Calculated properties

formula; symmetry; functional; remark; magnetization M [μ_B/atom]
RbC8; Pmmm; r²SCAN; -; 0.00
Na₂TaH₅; R-3m; r²SCAN; -; 0.00
ordered CaGa₁.₅Al₀.₅; P-6m2; r²SCAN; -; 0.00
ordered Hg₀.₅Cd₀.₅S; Pmn2₁; r²SCAN+rVV10; -; 0.00
Ca₂Al₃Si; R-3m; GGA-PBEsol; -; 0.00
AuTlAl₄; P4/mmm; GGA-PBE; -; 0.00
titanium trihydride; Fm-3m; r²SCAN; -; 0.13
TiFeB; P-62m; r²SCAN; -; 0.00
LiHg2In2; I4/mmm; r²SCAN+rVV10; -; 0.00
La₂Zn₅Pb; Cmcm; r²SCAN; -; 0.00
CsCu₂ICl₂; P2₁/m; r²SCAN+rVV10; -; 0.00
MgPtSi; Pnma; GGA-PBE; -; 0.00
Sc₂CP; P6₃/mmc; r²SCAN; -; 0.00
Tl₂LaI₅; P2₁/m; r²SCAN+rVV10; -; 0.00
LuSBr; Pmmn; r²SCAN; -; 0.00
RbCrO₂; R-3m; r²SCAN+U+rVV10; the magnetic order is undecided; 0.75
Th2GeTe; R-3m; r²SCAN; -; 0.00
Nb₃GaB₄; P-6m2; r²SCAN; -; 0.00
HoInO3; P63cm; r²SCAN; 4f moments left out; 0.00
SrGa₂P₂; P6₃/mmc; r²SCAN; -; 0.00
LiCoAs; P4/nmm; r²SCAN; -; 0.00
TlIn₂Cl₃; Cmcm; vdW-DF-cx; -; 0.00
Cs₂GeTe₂S; C2/m; r²SCAN+rVV10; -; 0.00
LiW₂N₄H₃; Pm; vdW-DF3-opt2; -; 0.00
ordered K₀.₅Li₀.₅F; Pbca; r²SCAN+rVV10; -; 0.00
rubidium cyanate; P4/nmm; r²SCAN; -; 0.00
LaAuSb₂; P4/nmm; r²SCAN; -; 0.00
KNa₂Au₃H₉; I4/mmm; r²SCAN; -; 0.00
SrEr2Mg5; P4/mmm; r²SCAN; "4f moments left out; the magnetic order is undecided"; 0.09
Pd₃Pb; I4/mmm; r²SCAN; -; 0.00
LiRuGa2; P4/mmm; GGA-PBEsol; -; 0.00
Lu₃In₃SiF₂₂; R-3; r²SCAN; -; 0.00